First-principles data

- cubic Ba<sub>2</sub>UCrO<sub>6</sub> (Fm-3m): PET-OMat-S (machine-learned potential) shear modulus (Hill average) 74.36 GPa, Young's modulus (Hill average) 187.4 GPa, elastic constant C11 239.6 GPa, elastic constant C12 75.80 GPa, elastic constant C44 69.71 GPa, Poisson's ratio (Hill average) 0.260